First-principles data

Ti2VSi2 (P4/mbm), [110] axis strained uniaxially by -0.5% by MS2 => calculated band gap 0.00 eV
ScSbSe (P4/nmm), [001] axis strained uniaxially by +1.5% by MACE-MPA-0 (machine-learned potential) => energy relative to the unstrained cell 1.666 meV/atom, uniaxial stress, positive in tension 1.436 GPa
CaRh2TlSi (I4mm), 5 GPa by HSE06 hybrid DFT => calculated band gap 0.00 eV
ZrPtAg2 (Cmcm) by rSCAN => calculated band gap 0.00 eV
SrCaLa4In2N2 (I4/mmm) by optB86b-vdW => volume 26.3 Å³ per atom
Hf4N4At3Br (Fmm2) by vdW-DF2 => mean electron effective mass 0.48 electron masses
KAgH2 (C2/m) by DFT (PBEsol) => volume 18.8 Å³ per atom
Ba3SrTa2O9 (P-3m1), (0001)-plane biaxial strain: -1% by HSE12s => calculated smallest direct gap 5.341 eV